| compound | method | remark | electron barrier [eV] | hole barrier [eV] |
|---|---|---|---|---|
| Os(0001)/single-layer GaS | r²SCAN+rVV10 with HSE06 band edges | this method failed a lab check: a barrier's change between two contacts, against spectra | 0.740 | 2.53 |